| crystal | space group | theory | SOC-corrected r2SCAN band gap [eV] |
|---|---|---|---|
| Pa2N3Cl | C2/m | r2SCAN + SOC | 2.12 |